First-principles data

Ca2MgRhO6 (R-3), -3.6% biaxial strain in the (0001) plane, other dimensions held | HSE06 hybrid DFT (remark: not the ground state) | net magnetic moment: 0.30 μB/atom
Fe5CoSi2 (iron cobalt silicide) (P-4m2, #115) | vdW-DF-cx | net magnetic moment: 1.15 μB/atom
ZrMn4In (F-43m), spins tetrahedral | DFT (PBEsol) | net magnetic moment: 0.00 μB/atom
intermetallic MnPt2Co (I4/mmm, #139) | DFT (PBEsol) (remark: not the ground state) | net magnetic moment: 1.32 μB/atom
TiN (titanium nitride) (P-6m2, #187) | DFT-LDA | net magnetic moment: 0.00 μB/atom
CoAl4Ni2Cu (P4mm) | PBEsol+SOC | net magnetic moment: 0.06 μB/atom
RbCuInF6 (rubidium copper indium fluoride) (P312, #149) | HLE17 | net magnetic moment: 0.11 μB/atom
intermetallic CuCo5 (Cmmm, #65) | r2SCAN meta-GGA | net magnetic moment: 1.54 μB/atom
Mn6GaGe (manganese gallium germanide) (P4/mmm, #123), +2% equibiaxial strain in (100) | DFT (PBEsol) | net magnetic moment: 0.29 μB/atom
Ni1 P1 S3 (C2/m, #12), [100] axis strained uniaxially by +2% | r2SCAN+rVV10 | net magnetic moment: 0.00 μB/atom
Gd2Li2In (P4/mbm) | r2SCAN meta-GGA | net magnetic moment: 3.34 μB/atom
F2 Np1 O2 (R-3m, #166) | rVV10+SOC | net magnetic moment: 0.15 μB/atom
ScIrCoGe (scandium iridium cobalt germanide) (F-43m, #216), pressurized to 15 GPa | r2SCAN meta-GGA | net magnetic moment: 0.25 μB/atom
ZrFeSb (zirconium iron antimonide) (P63mc, #186) | r2SCAN+SOC | net magnetic moment: 0.45 μB/atom
Y2CoNi4Si3 (yttrium cobalt nickel silicide) (P-4m2, #115) | TPSS | net magnetic moment: 0.22 μB/atom
Ti3Co4 (I4/mmm) | LDA (VWN) | net magnetic moment: 0.70 μB/atom